Computed values

Task: estimate the rev-vdW-DF2//r2SCAN+rVV10 result for a neutral P atom on C's site in clean diamond(001)-2×1 (1.01 nm² surface cell) (remark: r2SCAN+rVV10 missed its lab check; a carrier lies partly on the slab's underside; its electronic state is in doubt; the reference's carrier lies at the surface, so it depends on that one's depth).
Answer: segregation energy from the ninth atomic layer to the third atomic layer (between the dimer rows) (negative if favourable) -2.40 eV, segregation energy from the ninth atomic layer to the fourth atomic layer (between the dimer rows) (negative if favourable) -1.64 eV, segregation energy from the ninth atomic layer to the fourth atomic layer (under a dimer row) (negative if favourable) 0.06 eV and segregation energy from the ninth atomic layer to the sixth atomic layer (negative if favourable) -0.36 eV